[r2SCAN+rVV10] CsPdSi in C2/m, (001) surface: surface energy = 0.10 J/m²
[r2SCAN+rVV10] BiPd₃H in Pm3̄m, No. 221, (111) surface plane: surface energy = 0.80 J/m²
[r²SCAN] Rh₂BaGe₂ in I4/mmm, No. 139, (001) surface plane, alternate slab termination: surface energy = 0.94 J/m²
[r²SCAN] Hf7Ti4N12 in R-3m, (0001) surface: surface energy = 0.06 J/m²
[r2SCAN+rVV10] Bi₂LaLi₃ in P3̄m1, No. 164, (011̄1) surface plane: surface energy = 0.61 J/m²
[r²SCAN] NaAc4AsTe4 in R-3m, (0001) surface: surface energy = 0.31 J/m²
[r2SCAN+rVV10] SnLa₃B in Pm3̄m, No. 221, (110) surface plane: surface energy = 0.96 J/m²
[r²SCAN] AlKGe in P4/nmm, No. 129, (001) surface plane: surface energy = 0.10 J/m²
[r²SCAN] IrFeCaSi₂ in I4̄m2, No. 119, (001) surface plane, another termination, nonmagnetic calculation: surface energy = 1.38 J/m²
[GGA-PBE] B2 PdBe in Pm-3m, (110) surface: surface energy = 1.65 J/m²
[r²SCAN] CuBaSi in P6₃/mmc, No. 194, (101̄2) surface plane: surface energy = 0.65 J/m²
[r2SCAN+rVV10] LuLa₄ in I4/m, No. 87, (310) surface plane: surface energy = 0.95 J/m²
[r2SCAN+rVV10] PaN2 in Fm-3m, (210) surface: surface energy = 0.47 J/m²
[r2SCAN+rVV10] Cs₂CuS₂H in C2/m, No. 12, (110) surface plane: surface energy = 0.26 J/m²
[r2SCAN+rVV10] LuZrTe in P4/nmm, (001) surface: surface energy = 1.52 J/m²
[r2SCAN+rVV10] Cd₂Cs₂O₃ in P2₁/m, No. 11, (001) surface plane: surface energy = 0.35 J/m²
[GGA-PBE] CeRh2Si2 in I4/mmm, (103) surface: surface energy = 1.47 J/m²
[r2SCAN+rVV10] TlRbF₂ in P4/nmm, No. 129, (113) surface plane (remark: perhaps lowered by a distortion): surface energy = 0.29 J/m²
[GGA-PBE] Ba2Pt2Cd in Immm, (010) surface: surface energy = 0.44 J/m²
[r2SCAN+rVV10] AuAg₂TlTe₂ in C2/m, No. 12, (001) surface plane: surface energy = 0.24 J/m²
[r²SCAN] GaAu₅ in P6₃/mcm, No. 193, (101̄0) surface plane: surface energy = 0.73 J/m²
[r²SCAN] Al₂Ca₃Si₆ in P3̄m1, No. 164, (112̄0) surface plane: surface energy = 0.79 J/m²
[GGA-PBE] GaMgY in P6̄2m, No. 189, (0001) surface plane: surface energy = 1.27 J/m²
[r²SCAN] AgPtBa₂ in Pmn2₁, No. 31, (001) surface plane: surface energy = 0.44 J/m²
[r2SCAN+rVV10] U₂HgO₇ in R3̄m, No. 166, (101̄4) surface plane (remark: perhaps lowered by a distortion): surface energy = 1.00 J/m²
[r2SCAN+rVV10] MgBaSbH in P3m1, No. 156, (112̄0) surface plane: surface energy = 0.79 J/m²
[r2SCAN+rVV10] AuPbSe₃ in I4/mcm, No. 140, (101) surface plane (remark: perhaps lowered by a distortion): surface energy = 0.45 J/m²
[r2SCAN+rVV10] Au2InGa2Sn in R3m, (01-15) surface: surface energy = 0.75 J/m²
[GGA-PBE] Mo₆Zr₂Lu in P3̄m1, No. 164, (0001) surface plane, alternate slab termination: surface energy = 2.12 J/m²
[r²SCAN] Ni₂LaSi₂ in I4/mmm, No. 139, (001) surface plane, without spin polarization: surface energy = 1.47 J/m²
[rev-vdW-DF2] PbI2 in Pmmn, (012) surface: surface energy = 0.16 J/m²
[r2SCAN+rVV10] K2Cd2O3 in P21/c, (11-1) surface: surface energy = 0.71 J/m²